- Sr2Al2O5 [C2/m]: DFT (PBEsol) (remark: without LO-TO splitting) ω_max(Γ) 733 cm-1